{"formula": "otherwise H-covered Si(001)-2×1", "case": "band of the Ge-N stretch of NH2 bonded to Ge (mixed with the wag of NH2 bonded to Ge; the higher in wavenumber of 2 such; one mode per cell) at the reacting site after the step NH3(g) → NH2* + H* (at the two atoms of one dimer (bare Ge and bare Ge)), 2.4 nm² cell", "xc": "DFT-PBEsol", "remark": "not checked against measurements; the product may have lower forms; rough, from few k-points", "infrared intensity (per cell, summed over both in-plane directions) [km/mol]": 61}
{"formula": "oxygen vacancy (V_O) close to the interface between amorphous SiO2 and amorphous InGaZnO4 (model 2)", "case": "1.8 Å into the amorphous SiO2 from interface 2", "xc": "TASK", "remark": "one site in one model; the same calculation in HSE06 missed its lab check", "transition level above valence band of amorphous InGaZnO4 (+2/0) [eV]": 1.84}
{"formula": "(101) surface of α-cristobalite SiO2 with a single-silanol density of 4.9 nm⁻²", "case": "C atom (bonded to 3 H and C; one of 5 alike) of intact adsorbed Nb(OEt)5, coverage 0.61 per nm²", "xc": "HSE06 ΔSCF on r²SCAN+rVV10 geometries", "remark": "not checked against measurements", "core-level C 1s binding-energy shift (relative to C bonded to 3 H and C in gaseous Nb(OEt)5) [eV]": -0.55}
{"formula": "gas-phase ion-pair dissociation e⁻ + H2NCH2CH2NH2 → NH2CH2CH2NH⁺ (rearranged) + H⁻ + e⁻", "case": "parent molecule: ethylenediamine", "xc": "CCSD(T)//ωB97X-D3(BJ)", "remark": "not checked against measurements", "thermochemical threshold energy at 0 K [eV]": 8.56}
{"formula": "H_i in a-In-Zn-O (In:Zn = 5:1)", "case": "174-atom sample no. 4, Fermi level at the conduction band minimum, against ½H2", "xc": "DFT-HSE06", "remark": "a learned potential made the glass; not checked against measurements; the trap may ionise in a larger cell; includes a lasting rearrangement of the glass", "formation energy at the most stable site (charge -1, as a hydroxyl beside two trapped electrons) [eV]": -0.19}
{"formula": "W (110), bare", "case": "reaction PC4H11O3* → PC4H10O2* + HO* at a full inhibitor layer of butylphosphonic acid (bound by BuPO3H2 → PC4H10O3* + ½ H2; 5.4 per nm²), 1.48 nm² cell", "xc": "transition-state theory on optB88-vdW//r²SCAN+rVV10", "remark": "r2SCAN+rVV10 missed its lab check on layers' densities and losses; an unconfirmed saddle; faster ways of decomposing weren't searched; other bonds change too; the initial surface has a lower form; the product can fall back, so it assumes a further step that takes 1 s; the products may lie far above their lowest places; with estimated vibrations", "log10 of the net rate per site in s⁻¹, ignoring competing reactions (150 °C)": 0.6, "log10 of the net rate per site in s⁻¹, ignoring competing reactions (250 °C)": 0.5, "log10 of the net rate per site in s⁻¹, ignoring competing reactions (350 °C)": 0.5, "log10 of the net rate per site in s⁻¹, ignoring competing reactions (450 °C)": 0.4}
{"formula": "the gas-phase oxidative addition Mo(CH2CHCH2)Cp(CO) + CH3OH → MoH(CH2CHCH2)(CH3O)Cp(CO)", "xc": "ωB97M-V//ωB97X-D3(BJ)", "remark": "this method missed its lab check on activation energies; part of the path wasn't followed, so the barrier may be higher", "activation enthalpy at 298 K (from separated reactants, singlet path) [kJ/mol]": 14.0}
{"formula": "F_i in a-Ga-Zn-O (Ga:Zn = 2:1)", "case": "at a site where it rests at charge -1 as a fluoride ion, with F bonded to Zn at 1.97 Å, Zn at 2.01 Å, Fermi level at the conduction band minimum, against ½F2", "xc": "DD-PBE0", "remark": "a learned potential made the glass; not checked against measurements; one site in one model", "formation energy (charge -1) [eV]": -4.47}
{"formula": "amorphous Ga2O3", "case": "Ga atom (bonded to 5 O; 3.38 Å from the defect) at an O vacancy holding two H (charge 0; as two H on metals; the missing O was bonded to 3 Ga; nearest metals Ga at 1.8 Å, Ga at 1.8 Å, Ga at 2.5 Å, Ga at 3.1 Å and Ga at 3.5 Å)", "xc": "HSE06 on r²SCAN geometries", "remark": "such values missed their lab check; a learned potential made the glass", "quadrupole coupling C_Q of ⁷¹Ga [MHz]": -15.9}
{"formula": "amorphous InGaZnO4 of low density (5.24 g/cm³)", "case": "Zn atom (bonded to 4 O at 1.92 to 2.06 Å), defect-free, quenched sample 4", "xc": "HSE06 on r²SCAN geometries", "remark": "such values missed their lab check; a learned potential made the glass", "quadrupole coupling C_Q of ⁶⁷Zn [MHz]": 26.5}
{"formula": "isolated slab with 8 metal-atom layers built from bulk P42/nmc HfO2 in the (112) orientation", "case": "indexed on a 3.6 × 3.6 × 5.2 Å cell, with 1 × (3 O replaced by 2 N) on each face per 36 Å² cell", "xc": "r²SCAN+rVV10", "remark": "not checked against measurements; the film left that phase as it relaxed, and what it became depends on the search", "spacing between cation layers 1 and 2 (counted from the face with the higher vacuum level) [Å]": 1.478, "spacing between cation layers 2 and 3 (counted from the face with the higher vacuum level) [Å]": 1.926, "spacing between cation layers 3 and 4 (counted from the face with the higher vacuum level) [Å]": 1.942, "spacing between cation layers 4 and 5 (counted from the face with the higher vacuum level) [Å]": 1.925, "spacing between cation layers 5 and 6 (counted from the face with the higher vacuum level) [Å]": 1.940, "spacing between cation layers 6 and 7 (counted from the face with the higher vacuum level) [Å]": 1.928}
{"formula": "otherwise H-covered Si(001)-2×1 with rebonded SB steps", "case": "reaction CH3* + H* → CH4(g) (recombinative desorption) at two neighbouring rebonded atoms at a step's foot (Ge-CH3 and Ge-H), 4.73 nm² cell", "xc": "HSE06-D3(BJ)//r²SCAN+rVV10", "remark": "not checked against measurements; a state with two lone dangling bonds may have a lower, spin-polarized form", "reaction energy (to the separated products) [eV]": 1.38, "reaction energy (to the adsorbed products, before desorption) [eV]": 1.21, "desorption energy of the gaseous product [eV]": 0.17}
{"formula": "neutral H atom interacting with a neutral Cu atom in vacuum", "case": "lowest electronic state found, relative to the separate atoms", "xc": "scalar-relativistic ωB97M-V", "remark": "not checked against measurements", "interaction energy (0.05 Å apart) [eV]": 5742.6, "interaction energy (0.07 Å apart) [eV]": 3616.5, "interaction energy (0.1 Å apart) [eV]": 2130.2, "interaction energy (0.125 Å apart) [eV]": 1496.3, "interaction energy (0.15 Å apart) [eV]": 1101.9, "interaction energy (0.2 Å apart) [eV]": 644.8}
{"formula": "AlN", "case": "La_Al center, neutral, 1e20 defects/cm³", "xc": "HSE06 (partly with r²SCAN force constants) + T-matrix and Boltzmann transport", "remark": "the same calculation in r2SCAN missed its lab check; from a small supercell, whose images affect the defect strongly", "mean phonon-defect scattering rate from the mass change alone (2 THz) [ns⁻¹]": 3.1, "mean phonon-defect scattering rate from the mass change alone (3 THz) [ns⁻¹]": 34, "mean phonon-defect scattering rate from the mass change alone (4 THz) [ns⁻¹]": 330, "mean phonon-defect scattering rate from the mass change alone (6 THz) [ns⁻¹]": 110, "mean phonon-defect scattering rate from the mass change alone (8 THz) [ns⁻¹]": 59, "mean phonon-defect scattering rate from the mass change alone (12 THz) [ns⁻¹]": 72}
{"formula": "Si dangling bond backed by two C and one N near the nitrided SiO2/4H-SiC(11-20) interface", "case": "0.6 Å into the 4H-SiC from interface 1, total charge 0, reaction: Si• + HCl → Si-Cl + H", "xc": "DFT-HSE06", "remark": "one path at one site in one model; the start is hardly a minimum; the reactants have a lower arrangement; not checked against measurements", "energy of the initial state relative to the neutral dangling bond alone and HCl in the gas [eV]": 1.03}
{"formula": "In-Zn-O in the amorphous phase (In:Zn at. ratio 1:5)", "case": "Zn atom (bonded to 4 O; 3.47 Å from the defect) at interstitial H (charge +1; as a hydroxyl; nearest metals Zn at 2.4 Å, Zn at 2.4 Å, Zn at 2.4 Å, Zn at 2.5 Å and Zn at 2.5 Å)", "xc": "DFT-r2SCAN", "remark": "such values missed their lab check; a learned potential made the glass", "quadrupole coupling C_Q of ⁶⁷Zn [MHz]": -17.2, "field-gradient asymmetry η": 0.86}